Q: What does HSE06 hybrid DFT give for HfZr2Ti3Al6 in C2/m?
A: The computed E<sub>g</sub> is 0.00 eV.